Within r2SCAN+U, WSiO3 in Pmma is found to have a net magnetization of 0.00 μ_B/atom.